Computed values

vdW-DF2 gives DEZn adsorbed on clean Ru(0001) (coverage 0.63 per nm², reacted: split into ZnC2H5 (on Ru) and C2H5 (on Ru), 1 Zn-C bond opened) a shortest bond length between an C atom of the adsorbate and an Ru atom of the surface of 2.24 angstrom.

rev-vdW-DF2 gives tricarbonyl(1,3-cyclohexadiene)ruthenium adsorbed on bare RuAl(110) (molecular adsorption, coverage 1.00 nm⁻²) a shortest bond length between an C atom of the adsorbate and an Ru atom of the surface of 1.97 angstrom.

rev-vdW-DF2 gives CHNH on CsCl-structured RuSi(110), mixed Ru/Si termination a closest C(ads)–Ru(surf) contact of 2.05 angstrom, a closest N(ads)–Ru(surf) contact of 2.13 angstrom, a d_C–H of the adsorbed species of 1.10 angstrom, a d_C–N of the adsorbed species of 1.30 angstrom and a d_N–H of the adsorbed species of 1.03 angstrom.